We ran PBE on Ba2BiPbO6 (C2/m) and found that its density of states within about 0.4 eV of the Fermi level is 0.108 states/eV per atom and its energy of mixing from BaBiO3 and BaPbO3 in the C2/m structure is -6.782 meV/atom.
When a (100) slab of CrAs (Pnma) (slab thickness = 5.6 Å) is calculated with PBEsol (remark: doubtful: the cells may differ in a second way, such as a distortion that only some of them made, so their differences needn't come from the stated change), the surface energy is 1.86 J/m².
When neutral antimony on the niobium site (SbNb) in Na₂NbSbO₆ (R3) (40-site supercell) is calculated with WC, the computed widest gap near the Fermi level is 2.719 eV and the computed gap between filled and empty levels is 2.719 eV.
We ran HSE06@PBE on PtPdF₈ (C2) and found that its computed band gap is 2.27 eV.
We ran PBEsol on Mg2Y3Lu (C2) and found that its volume is 27.7 Å³ per atom.
When the (101) surface of MoCo (P4/mmm) (8.5 Å film) is calculated with PBEsol, the density of states within about 0.2 eV of the Fermi level is 1.241 states/eV per atom.
When HfZrSn2Se8 (C2/m) is calculated with PET-OMAD-S (machine-learned potential), the bulk modulus is 35 GPa.
We ran PBEsol on the (100) surface of PtNiAl2 (P21) (4.7 Å film) and found that its surface energy is 1.78 J/m².
When a substitutional nitrogen impurity at the oxygen site (NO) (site 5 of 6) in Zn₃Ga₂O₆ (R3m) (16.7% N-doped) is calculated with PBE, the net spin moment of the cell is 0.959 μB and the largest spin moment on one atom is 0.542 μB.
When the neutral sulfur self-interstitial (Sᵢ) in Mo₂SSe₃ (P3̄m1) (36-atom simulation cell, with respect to the elemental phases) is calculated with r2SCAN+rVV10 (remark: doubtful: it includes the strain energy of another functional's geometry), the defect formation energy is 2.14 eV.
When Pb₂ZrNbO₆ (Fm3̄m) is calculated with LDA (remark: doubtful: it includes the strain energy of another functional's geometry), the energy of mixing from PbNbO3 and PbZrO3 in the Pm-3m structure is 9.141 meV/atom.
We ran PBEsol on a neutral vacant gallium site (VGa) (site 2 of 2) in defect chalcopyrite CdGa₂Te₄ (35-site supercell) and found that its net spin moment of the cell is 1 μB and its largest spin moment on one atom is 0.202 μB.